{"compound": "gas-phase reaction AlCl3 + HF → AlFCl2 + HCl", "method": "transition-state theory on ωB97M-V//PBE0-D3(BJ)", "remark": "not checked against measurements; the saddle lies below the separated products; the reactants first form a complex; the barrier from the reactants' complex may be much higher; at the collision or kT/h limit", "log10 k_eff (s⁻¹) per molecule at 100 Pa co-reactant pressure and 200 °C": 7.0}
{"compound": "HCl on unpassivated ZrN(100)", "system": "coverage 0.73 per nm², reacted: split into Cl (on Zr) and H (on Zr), 1 Cl-H bond opened", "method": "r2SCAN+rVV10", "remark": "the program warned about an electronic state", "minimum Cl-Zr distance between adsorbate Cl and surface Zr [Å]": 2.47, "minimum H-Zr distance between adsorbate H and surface Zr [Å]": 1.93}
{"compound": "the reactant complex of the gas-phase reaction Si(CH3)3(N(CH3)2) + SiH3OH → Si(CH3)3(OSiH3) + HN(CH3)2", "system": "singlet; second reactant: a molecular model of a lone silanol, in its smallest model; surface modeled: silica", "method": "r2SCAN-D4//ωB97X-D3(BJ)", "remark": "not checked against measurements", "enthalpy at 298 K with respect to the infinitely separated reactants [kJ/mol]": -40.2}
{"compound": "quartz (silicon(IV) oxide)", "space_group": "P3_221, no. 154", "system": "complex formed by substitutional magnesium on the silicon site and substitutional tin on the silicon site, total magnetization (μB): 1 for q = -1, 0 for q = -2, metastable minimum for q = -2", "method": "HISS", "configuration coordinate displacement ΔQ for the -1/-2 transition [amu^½ Å]": 9.38, "maximum atomic displacement between charge states -1 and -2 [Å]": 0.59}
{"compound": "single Cu adatom at a B-type step on Cu(111) with Ti in every other edge site", "method": "r2SCAN+rVV10", "remark": "the slab's magnetism may be an artefact; the added element's arrangement is assumed", "relative energy of the lower-edge step site (terrace = 0) [eV]": -0.786}
{"compound": "amorphous Al2O3 with 7.2×10¹⁴ OH/cm²", "system": "full inhibitor layer of butylsilane (bound by SiH3(nBu) + H* → SiC4H11* + H2), 2.7 molecules per nm² in a 1.11 nm² surface cell", "method": "HSE06-D3(BJ)//r2SCAN+rVV10", "remark": "r2SCAN+rVV10 missed its lab check on layers' densities and losses; one patch of a glass that a learned potential made; sensitive to the site; the slab has a lower form", "average energy change of the reaction per molecule [eV]": -1.45, "reaction energy for re-adsorption of the most weakly bound molecule [eV]": -1.22}
{"compound": "reaction in which HCl cleaves the Ti–N bond of Ti(OH)3-NHTi(OH)3, a model fragment of an oxidised titanium nitride surface, in an aqueous medium", "system": "3 more waters included explicitly, 1 mol dm⁻³ etchant with its components already associated, metal first takes up the new ligand", "method": "LC-ωPBE-D3(BJ)/SMD//B3LYP-D4", "remark": "this method missed its lab check; the change with temperature is unreliable; the metal has fewer neighbors than in many solids, so may react far more easily than its film; the metal may hold too few waters; ωB97M-V's barriers on metals are below measured ones; forms with a further bridge, which can be much lower, were left out", "log10(k_Eyring/s⁻¹) per bond at 80 °C with 1 mol/L pre-associated etchant": 8.0}
{"compound": "amorphous GaZnO_x (Ga/Zn = 1/1)", "system": "Ga atom (neighbours O at 1.83, 1.87, 1.89 and 1.91 Å; nearest metal Ga at 3.08 Å; 4.4 Å from the defect) at an O vacancy holding one H (charge 0; as H on metal; the missing O was bonded to 1 Ga and 3 Zn; nearest metals Zn at 1.7 Å, Zn at 2.0 Å, Ga at 2.2 Å, Zn at 2.7 Å and Ga at 3.3 Å)", "method": "LAK on r2SCAN geometries", "remark": "a learned potential made the glass; this form is never the stable one in HSE06", "Ns↑ − Ns↓ in the atom's PAW sphere [electrons]": 0.001, "l = 1 projected spin population in the atom's PAW augmentation sphere [electrons]": 0.001, "d spin density integrated over the atom's PAW sphere [electrons]": 0.000}
{"compound": "nickel interstitial in methylated silica glass (SiCOH) with two methyls per three silicon atoms", "system": "defect charge +1, ensemble average over cells", "method": "r2SCAN+rVV10 on r2SCAN geometries", "remark": "not checked against measurements; the glass is a bond-switching model", "energy barrier to migrate 10 Å from the most stable site [eV]": 1.06}
{"compound": "freestanding (100)-oriented nonpolar Pbcn ZrO2 thin film with a thickness of 5 cation layers", "system": "indexing cell: 5.0 × 5.6 × 5.2 Å, adsorbates: none", "method": "r2SCAN+rVV10", "remark": "not checked against measurements; the Pbcn crystal isn't quite a minimum; it may have no barrier to the lower form; only metastable", "tensile surface stress along the 5.18 Å in-plane lattice vector (compression negative) [N/m]": -0.44, "surface stress in the in-plane direction orthogonal to the 5.18 Å edge of the surface cell (positive values tensile) [N/m]": 6.54, "magnitude of the surface stress fxy (x along the 5.18 Å cell edge) [N/m]": 0.00}
{"compound": "dissociative electron attachment to gas-phase CHClBr yielding H⁻ and CClBr", "method": "ωB97M-V//ωB97X-D3(BJ)", "remark": "not checked against measurements", "thermochemical threshold at 0 K [eV]": 2.91}
{"compound": "antipolar orthorhombic (Pbca) Hf0.5Zr0.5O2 with Sc on 6.25% of the cation sites, compensating vacancies on 1.56% of the O sites and uncompensated vacancies on 1.56% of the O sites", "system": "stress-free, one quasi-random Hf15Zr15Sc2O62 cell", "method": "r2SCAN+rVV10", "remark": "not checked against measurements", "ΔE relative to the polar Pca2_1 phase [meV per formula unit]": -14.9}